First-principles data

When an Al atom (bonded to 3 N at 1.88 to 1.90 Å; 1.9 Å from the defect's centre; 3.6 Å into the Al0.25Ga0.75N from the interface at the N face (000-1) of GaN) at an N vacancy (charge 0; spin moment 1 μB; 4.1 Å into the Al0.25Ga0.75N from the interface at the N face (000-1) of GaN) in a stack of pseudomorphic Al0.25Ga0.75N on GaN(0001) is calculated with PBEsol ΔSCF on HSE06 geometries (remark: atoms' shifts narrowly missed their lab check; one small model of the interface; the alloy is an ordered stand-in; the frozen core made Al's shifts 12% off in test molecules), the Al 2p binding energy shift due to initial-state effects, relative to the line averaged over the Al0.25Ga0.75N interior before the defect is introduced is 0.63 eV.